We ran DFT-PBEsol on Cs2ClBr in P4/mmm (+1.5% biaxial strain in the (001) plane) and found that its static dielectric constant is 10.
When ZrCl4 in C2/c (with the lattice vectors of TiCl4) is calculated with PBE+D3(BJ), the static dielectric constant is 7.